DFT results

| Crystal | Space group | Case | Theory | Result | measured |
|---|---|---|---|---|---|
| AlGa₃Nd₄O₁₆Sr₄ | C2 | - | rev-vdW-DF2 | volume 13 Å^3/atom | - |
| ordered MgTe₀.₂₅Se₀.₇₅ | P3m1 | - | the study of doping limits (r2SCAN+rVV10, against HSE06's band edges) | EF − EV at the p-type doping limit -0.10 eV; n-type doping limit below the conduction band minimum -0.52 eV; max(n-type doping limit below CBM, p-type doping limit above VBM) -0.10 eV | - |
| orthorhombic kappa-Ga₂O₃ | - | (010) slab | r2SCAN | valence band maximum below the vacuum level 7.4 eV | - |
| Ba₄Hf₃O₁₂Th | P4/mnc | - | HSE06 | volume 15 Å^3/atom | - |
| OsSSe | Pca2₁ | - | HSE06 | theoretical E_gap 0.6 eV | - |
| RbMgBO3 | C2/m | - | HSE06 | theoretical E_gap 4.9 eV | - |
| NaCuSe | Pnma | - | DD-r2SCANH with spin-orbit coupling | Eg^dir − Eg (DD-r2SCANH) 0.07 eV | - |
| Ba2C7O | C2/m | - | r2SCAN | average surface energy of the equilibrium crystal shape 0.74 J/m^2; largest {hkl} Wulff area fraction 62 %; ECS flatness 3.9; elongation of the equilibrium morphology 1.09; sphericity Ψ of the equilibrium particle shape 0.67; E_f of a 5 nm nanoparticle -0.507 eV per atom | - |
| Ni₃Pt₂Ru | C2/m | - | r2SCAN | theoretical E_gap 0.0 eV | - |
| B₄Mn | Pnnm | - | r2SCAN | largest atomic magnetic moment 0.73 μ_B; magnetisation μ0M 0.00 T; abs(P(EF)) 0.00 %; magnetic energy difference ΔE = E_other − EFM (lowest-energy other order) -15 meV per magnetic atom | - |
| delafossite CuInO₂ | R-3m | - | r2SCAN | ρ 6.39 g/cm³; energy above the convex hull of competing phases 21 meV per atom; cohesion energy 4.32 eV per atom | - |
| RuBe2 | P-62m | - | HSE06 | theoretical E_gap 0.0 eV | RuBe2 (phase not stated): band gap 0 eV (a metal, no gap) |
| As₂Ca₃CdS₂Zn | R-3m | - | a fit to the RPA's screening (on r2SCAN's bands) | inverse screening length μ 1.24 Å⁻¹ | - |
| Lu3C | P-3m1 | - | r2SCAN+D4 | ρ 9.79 g/cm³; energy above the convex hull of competing phases 26 meV per atom; Fermi-level density of states 0.52 per eV per atom | - |
| NiPSe | Pbca | - | r2SCAN | formation energy from the elements -0.3 eV per atom | - |
| Cl₂Se₈Zn₉ | Pm | - | r2SCAN+rVV10 | formation energy from the elements -0.9 eV per atom | - |
| AgAuO₄Sc₂ | R-3m | - | r2SCAN | volume 14 Å^3/atom | - |
| AlGeY₂ | P2₁/m | (012) slab | r2SCAN | WF 3.7 eV | - |
| Au₆HfY | P2₁/m | (120) slab | r2SCAN | WF 4.3 eV | - |
| scheelite-type HfO₄Si | I4₁/a | interstitial Au atom (Auᵢ) | r2SCAN, against HSE06's band edges | donor ionization energy 2.00 eV; acceptor energy level EA measured from the top of the valence band 4.73 eV; ionisation energy of the defect's deepest level with respect to the closer band edge 2.00 eV | - |
| MoO₃ | P2₁3 | - | HSE06 | theoretical E_gap 4.1 eV | MoO3 (Pnma): optical gap 3.05 eV (approximate) |
| HgO₃₂Sr₂₃Zr₄ | Cmmm | (110) slab | r2SCAN | surface energy γ 0.7 J/m^2 | - |
| CuSSc₂ | Cmcm | - | r2SCAN+rVV10 | bulk modulus B 102 GPa | - |
| Ni8Cu3Ga4Ge4 | Amm2 | - | r2SCAN | G 68 GPa; Young's modulus of elasticity 177 GPa | - |